DFT results

According to DD-PBE0 on HSE06 geometries, a H interstitial next to Be incorporated on the B sublattice in c-BN (charge -1, spin 1/2, about C3v symmetry, nucleus: B with 4 N at 1.54 to 1.59 Å and 1 H at 1.62 Å, 1.62 Å from the atom with the most spin, mean of 3 alike) (remark: this charge is never the stable one) has an isotropic ¹¹B hyperfine coupling a of 1.30 MHz, an axial ¹¹B hyperfine coupling b (A∥ = a + 2b) of 2.52 MHz, a quadrupole coupling eQVzz/h of ¹¹B of -0.48 MHz and a net spin on the atom (in its Voronoi cell) of 0.005 electrons.
According to DD-PBE0 on HSE06 geometries, F incorporated on the N sublattice next to B incorporated on the Ga sublattice in GaN (charge +1, spin 1/2, about C1 symmetry, nucleus: B with 3 N at 1.53 Å, part of the defect, 3.71 Å from the atom with the most spin) (remark: this charge is never the stable one) has an isotropic ¹¹B hyperfine coupling a of -0.47 MHz, an axial ¹¹B hyperfine coupling b (A∥ = a + 2b) of 0.54 MHz, a quadrupole coupling eQVzz/h of ¹¹B of 3.66 MHz and a net spin on the atom (in its Voronoi cell) of 0.005 electrons.